Computed values

Within a mean-field microkinetic model on RPBE//rev-vdW-DF2 (worse than guessing on published processes), the thermal ALD sequence Co(Me-amd)2 → SiCl₄ → H₂ for CoSi₂ on CoSi₂(110) with mixed Co/Si termination (doses: 10 Pa for 2 s then 100 Pa for 10 s then 100 Pa for 10 s, with 5 s purges, Me-amd: N,N'-dimethylacetamidinate) (remark: this model missed its lab check; the model has no sink for the precursor's carbon, so any that stays limits growth; no growth of CoSi2; that may be false, as this functional puts deposition too far uphill) is found to have a net per-cycle Co growth at 100 °C of 0.00 atoms/nm², a net per-cycle Si growth at 100 °C of 0.00 atoms/nm², a net per-cycle Co growth at 200 °C of 0.00 atoms/nm², a net per-cycle Si growth at 200 °C of 0.00 atoms/nm², a net per-cycle Co growth at 300 °C of 0.00 atoms/nm² and a net per-cycle Si growth at 300 °C of 0.00 atoms/nm².